We ran r2SCAN-D4/SMD//B3LYP-D4 on the scission by HF(aq) with HCl(aq) of the Si–N bond in the Si(NHSiH3)2(OH)-NHSiH3 cluster model of SiN_x (microsolvated by 3 additional H2O, c(preassociated etchant) = 1 mol/L, associative path) (remark: this method missed its lab check) and found that its ΔG of the second intermediate vs. separated reactants (adduct, 25 °C) is -14.2 kJ/mol and its G(INT3, adduct) − G(separated reactants) at 25 °C is -30.8 kJ/mol.